Computed values

With HSE06-D3(BJ)//r2SCAN+rVV10, we obtain for the reaction OH* + FC6H4NH2 → C6H5FN* + H2O on amorphous Al2O3 film surface with an areal OH density of 7.2/nm² (1.11 nm² cell) (remark: r2SCAN+rVV10 missed its lab check on barriers; one patch of a glass that a learned potential made; the slab has a lower form) an activation barrier from the adsorbed state of 1.57 eV and a transition-state energy relative to the separated reactants of 0.08 eV.